compound; symmetry; case; method; average DOS within approximately ±0.4 eV of the Fermi level [states/eV per atom]
YHfGe; P4/nmm, no. 129; substitutional Sc impurity at the Hf site, 1 out of 8; r2SCAN; 0.699
HfZr2Cu; P4/mmm, no. 123; substitutional Ta impurity at the Hf site, 1 out of 8; rev-vdW-DF2; 0.903